DFT results

Task: estimate the one-shot HSE06 on r²SCAN+rVV10 orbitals and geometries result for an unsupported 6-cation-layer HfO2 (001) slab cleaved from the tetragonal P42/nmc phase (planes indexed using lattice constants 3.6, 3.6, 5.2 Å, after adsorption of 2 H2O on each face of the 25 Å² cell) (remark: not checked against measurements).
Answer: bulk energy of the parent phase with respect to monoclinic P21/c bulk 155.5 meV per cation

Q: What does HSE06 on r²SCAN+rVV10 geometries give for an unsupported 6-cation-layer ZrO2 (110) slab cleaved from the tetragonal P42/nmc phase (planes indexed using lattice constants 3.6, 3.6, 5.2 Å, after adsorption of 2 NH3 on each face of the 26 Å² cell) (remark: not checked against measurements)?
A: The bulk energy of the parent phase with respect to monoclinic P21/c bulk is 95.3 meV per cation.